DFT results

We ran r²SCAN+U on NbMnF6 (P-1, No. 2) and found that its site magnetic moment (max.) is 4.25 μB and its magnetization is 0.00 T.
We ran DFT-r2SCAN on MnAg2F6 (P-3m1, No. 164) and found that its magnetic moment per atom is 0.00 μB/atom.